Computed values

| Crystal | System | Functional | Remark | Result |
|---|---|---|---|---|
| O interstitial defect in amorphous In₂O₃ | at a site where it rests at charge 0 as a peroxide ion, with O bonded to In at 2.24 Å, In at 2.37 Å, In at 2.47 Å, and O bonded to In at 2.28 Å, In at 2.29 Å, In at 2.31 Å | hybrid DFT (HSE06) | a learned potential made the glass; not checked against measurements, and a related check on crystals missed; a single hole may be bound too weakly; one site in one model | E_CBM - E(0/−) 0.09 eV; E_CBM - E(−/2−) 0.72 eV; E(0/−) - E_VBM 2.04 eV; E(−/2−) - E_VBM 1.41 eV |
| gas-phase reaction HfCpCl3 + SiH3NHSiH3 → Hf(N(SiH3)2)Cl3 + CpH | second reactant: a molecular model of an imide bridge; surface modeled: silicon nitride | ωB97M-V//ωB97X-D3(BJ) | not checked against measurements; another of the model's groups binds in the highest saddle, which may lie too low | activation enthalpy ΔH‡ at 298 K for the singlet pathway from isolated reactants 120.1 kJ mol⁻¹ |